Computed values

Calculations on AgNiPCl (R3m, no. 160) (at the lattice parameters of AgNiPBr) with r2SCAN (remark: doubtful: the average over energy may be far from the value at the Fermi level itself, and can even change the other way) yield a density of states within about 0.2 eV of the Fermi level of 0.630 states/eV per atom.

With PBE, we obtain for ordered Al0.5InGa0.5NAs (P2, no. 3) (+1.6% strain along [010], no Poisson relaxation) a density of states within about 0.2 eV of the Fermi level of 0.171 states/eV per atom, an energy relative to the unstrained cell of 1.570 meV/atom and a uniaxial stress, positive in tension of 1.665 GPa.